| Compound | Case | Theory | Remark | Result |
|---|---|---|---|---|
| A-type lanthanum sesquioxide | N–Hf defect pair (N$_{\mathrm{O}}$–Hf$_{\mathrm{La}}$), in its lowest form at each charge | DFT (r2SCAN) | not checked against measurements | P$_{min}$ (q = 0), lowest principal value of the elastic dipole tensor P$_{ij}$ (P > 0 for expansion) -4.8 eV; median of the three elastic dipole tensor eigenvalues for the defect with charge 0 (positive when the crystal tends to expand) -4.8 eV; highest principal component of the elastic dipole tensor, P$_{max}$ (charge state 0, positive for expansion of the host) -0.5 eV |
| clean W(110) + 7.1 H/nm² | recoil ejection of H from the surface, kick along the outward normal to the H atom, which has 3 H-W bonds to the surface and is outermost, 0.85 nm² cell at 0 K, one trajectory after a recoil of 3.254 eV | r2SCAN molecular dynamics | - | local moment μ_H (within atomic spheres, t = 2.22 fs) 0.00 Bohr magnetons; local moment μ_H (within atomic spheres, t = 4.83 fs) 0.00 Bohr magnetons; local moment μ_H (within atomic spheres, t = 8.44 fs) 0.22 Bohr magnetons; local moment μ_H (within atomic spheres, t = 12.9 fs) 0.32 Bohr magnetons; local moment μ_H (within atomic spheres, t = 20.33 fs) 0.36 Bohr magnetons |